L12 FePt₃ (+1.5% uniaxial deformation along [110]) was studied in MACE-MPA-0 (machine-learned potential) (remark: not the ground state), where its E(ε) − E(0) equals 2.621 meV per atom and its uniaxial stress σ (positive in tension) equals 3.591 GPa.

Within PET-OMAD-S (machine-learned potential), monoclinic Cu₂CdSiSTe₂Se in No. 8 (applied [100]–[010] shear of +1.2%) is found to have an E(ε) − E(0) of 0.172 meV per atom and a shear stress σs of 0.176 GPa.

Within r²SCAN, monoclinic In₂TaNbO₈ in No. 3 (-0.75% (010) biaxial strain) is found to have an E(ε) − E(0) of 1.284 meV per atom and an average in-plane normal stress (+ tensile, − compressive) of -2.272 GPa.

Within r²SCAN, zinc-blende magnesium selenide in No. 216 ((001)-plane biaxial strain: +3%, cell clamped out of plane) is found to have an E(ε) − E(0) of 14.75 meV per atom and an average in-plane normal stress (+ tensile, − compressive) of 2.824 GPa.

Within MACE-MPA-0 (machine-learned potential), rhombohedral CaBi₂SnO₆ in No. 146 (+1% uniaxial deformation along [112̄0]) is found to have an E(ε) − E(0) of 0.186 meV per atom and a uniaxial stress σ (positive in tension) of 0.400 GPa.

Within PET-OMAD-S+D3(BJ) (machine-learned potential), tetragonal H₄NBr (-0.75% uniaxial deformation along [100]) is found to have an E(ε) − E(0) of 0.039 meV per atom and a uniaxial stress σ (positive in tension) of -0.183 GPa.

Within EAM (force field), tetragonal MgAg₂Cu in No. 139 (-1.2% (110) biaxial strain) is found to have an E(ε) − E(0) of 2.450 meV per atom and an average in-plane normal stress (+ tensile, − compressive) of -1.941 GPa.

Within GGA-PBEsol, K2HfH6 in P-62m (+1.5% biaxial strain in the (0001) plane, other dimensions held) is found to have an E(ε) − E(0) of 1.559 meV per atom and an average in-plane normal stress (+ tensile, − compressive) of 1.315 GPa.

Within OFR2, monoclinic ordered Ga₀.₂₅Al₀.₇₅N in No. 12 ((001)-plane biaxial strain: -3%, cell clamped out of plane) is found to have an E(ε) − E(0) of 35.06 meV per atom and an average in-plane normal stress (+ tensile, − compressive) of -23.05 GPa.

Within GGA-PBEsol, In2GaAl2N5 in R3m (+2% uniaxial strain along [1-100], other dimensions held) is found to have an E(ε) − E(0) of 4.408 meV per atom and a uniaxial stress σ (positive in tension) of 5.543 GPa.

orthorhombic ordered InAs₀.₂₅Sb₀.₇₅ in No. 25 ((001)-plane biaxial strain: +2%, cell clamped out of plane) was studied in r²SCAN, where its E(ε) − E(0) equals 8.170 meV per atom and its average in-plane normal stress (+ tensile, − compressive) equals 1.853 GPa.

Within r²SCAN, tetragonal MgZn₂SSe₂ in No. 119 (+3% (100) biaxial strain) is found to have an E(ε) − E(0) of 14.46 meV per atom and an average in-plane normal stress (+ tensile, − compressive) of 3.422 GPa.

monoclinic Zn₂Y₂Cu₂As₃P in No. 8 (+1% (001) biaxial strain) was studied in r²SCAN, where its E(ε) − E(0) equals 1.521 meV per atom and its average in-plane normal stress (+ tensile, − compressive) equals 1.280 GPa.

monoclinic ordered Al₁.₅In₀.₅S₃ in No. 8 (+3% (001) biaxial strain) was studied in SCAN+rVV10, where its E(ε) − E(0) equals 10.52 meV per atom and its average in-plane normal stress (+ tensile, − compressive) equals 2.249 GPa.

chalcopyrite CuBS₂ ((100)-plane biaxial strain: +2.25%, cell clamped out of plane) was studied in WC, where its E(ε) − E(0) equals 11.15 meV per atom and its average in-plane normal stress (+ tensile, − compressive) equals 5.768 GPa.

Within r2SCAN+rVV10, wolframite-type magnesium tungstate (+1.6% (001) biaxial strain) is found to have an E(ε) − E(0) of 4.522 meV per atom and an average in-plane normal stress (+ tensile, − compressive) of 4.059 GPa.

MoPAs in Cmc21 (-2.25% biaxial strain in the (001) plane, other dimensions held) was studied in MACE-MPA-0 (machine-learned potential), where its E(ε) − E(0) equals 18.79 meV per atom and its average in-plane normal stress (+ tensile, − compressive) equals -9.353 GPa.

Within GGA-PBEsol, tetragonal lanthanum niobate (LaNbO₄) in No. 88 ((001)-plane biaxial strain: +1.6%, cell clamped out of plane) is found to have an E(ε) − E(0) of 6.613 meV per atom and an average in-plane normal stress (+ tensile, − compressive) of 4.594 GPa.

Within PET-OMat-S (machine-learned potential), trigonal Ga₂AlAsSb₂ in No. 156 (+0.75% uniaxial deformation along [0001]) is found to have an E(ε) − E(0) of 0.464 meV per atom and a uniaxial stress σ (positive in tension) of 0.714 GPa.

alpha-V2O5 in Pmmn (+3% biaxial strain in the (100) plane) was studied in MACE-MPA-0+D3(BJ) (machine-learned potential), where its E(ε) − E(0) equals 6.936 meV per atom and its average in-plane normal stress (+ tensile, − compressive) equals 2.551 GPa.

monoclinic MgBe₂SeS₂ in No. 9 (+2.4% uniaxial deformation along [001], cell otherwise fixed) was studied in r²SCAN, where its E(ε) − E(0) equals 4.123 meV per atom and its uniaxial stress σ (positive in tension) equals 3.018 GPa.

monoclinic Be₂Sn₂PAs₃ in No. 5 ((001)-plane biaxial strain: +3%, cell clamped out of plane) was studied in PET-OMAD-S (machine-learned potential), where its E(ε) − E(0) equals 17.50 meV per atom and its average in-plane normal stress (+ tensile, − compressive) equals 4.129 GPa.

Within AM05, hexagonal CaSiTeO₆ in No. 188 (+4.5% uniaxial deformation along [0001], cell otherwise fixed) is found to have an E(ε) − E(0) of 10.21 meV per atom and a uniaxial stress σ (positive in tension) of 6.225 GPa.

Within MACE-MPA-0 (machine-learned potential), tetragonal Ti₄ZrN₄ in No. 87 ((001)-plane biaxial strain: -4.5%, cell clamped out of plane) is found to have an E(ε) − E(0) of 93.90 meV per atom and an average in-plane normal stress (+ tensile, − compressive) of -33.63 GPa.